Simulation summary

We ran r2SCAN+rVV10 on (cyclopentadienyl)tris(dimethylamido)hafnium adsorbed on Cl-covered m-HfO2(-111) (terminal: 2.3 nm⁻², bridging: 6.9 nm⁻²) (1.31 nm² cell) (remark: includes the strain of a crowded layer) and found that its minimum interatomic distance between H of the adsorbed molecule and Cl of the substrate surface is 2.79 Å and its net molecular charge in the adsorbed state (Bader partitioning) is 0.04 e.